[r²SCAN] monoclinic lanthanum indium germanide La3In2Ge4 (C2/m): La-site bond distance averaged over the first neighbor shell = 3.305 Å